Simulation summary

r2SCAN+rVV10 run on AgCeCl₆K (space group #163) finished: m_h (∥ ab) = 24 m_e
r2SCAN run on La₂Pd₅Sn₂ (space group #123) finished: volume-normalised absorption cross-section of a small spherical particle in water over 400–700 nm = 19 μm²/μm³, volume-normalised absorption cross-section of a small spherical particle in water over 700–1350 nm = 5.7 μm²/μm³
r2SCAN+rVV10 run on La₂Se₄Sr (space group #63) finished: La 5d PDOS per atom integrated over occupied states = 1.8, La 4f PDOS per atom integrated over occupied states = 0.2, normalized first moment of the occupied La 4f projected density of states about the VBM = -0.94 eV, Se 4p PDOS per atom integrated over occupied states = 4.9, normalized first moment of the occupied Se 4p projected density of states about the VBM = -1.41 eV
r2SCAN run on AlMg₃Sr₄ (space group #123) finished: energy width ΔE of the hyperbolic window = 0.00 eV, mean interband ε″ (800–2500 nm) = 21
r2SCAN run on TbMn2Si2 (space group I4/mmm) finished: ε_2^inter(0.5 eV) = 42, ε_2^inter(0.75 eV) = 26, ε_2^inter(1 eV) = 26, ε_2^inter(1.25 eV) = 23, ε_2^inter(1.5 eV) = 22, ε_2^inter(2 eV) = 17
r2SCAN+rVV10 run on BiHo₂Rb₃S₆ (space group #12) finished: effective mass of electrons at an angle of 14° to the normal of the ab plane = 0.59 m_e, electron effective mass along b = 0.67 m_e, electron effective mass in a direction tilted 14 degrees from the a axis = 0.77 m_e
r2SCAN run on AgIr₂Y₃ (space group #123) finished: reflectivity (450 nm) = 34 %, reflectivity (550 nm) = 47 %, reflectivity (633 nm) = 59 %, reflectivity (650 nm) = 60 %
r2SCAN run on ScPd6Zn3 (space group P21/m) finished: average Bader charge of Sc = 1.63 e, average Bader charge of Pd = -0.51 e, average Bader charge of Zn = 0.48 e